Task: estimate the VASP (PBEsol with hybrid band edges) result for Si:Ga (N_Ga = 10^20.12 cm⁻³, T_growth = 1200 °C).
Answer: log10 p (cm^-3) 20.12, acceptor transition level relative to the VBM 0.0431 eV, log10 of the solubility limit in cm⁻³ 20.04 and solute supersaturation Δμ 0.0456 eV

Q: What does our DFT code (r2SCAN) give for 3C-SiC, doped with 10^19.2 cm⁻³ Al, grown at 1600 °C with anion share 1?
A: The log10 p (cm^-3) is 19.08, the acceptor transition level relative to the VBM is 0.0839 eV and the solute supersaturation Δμ is -0.557 eV.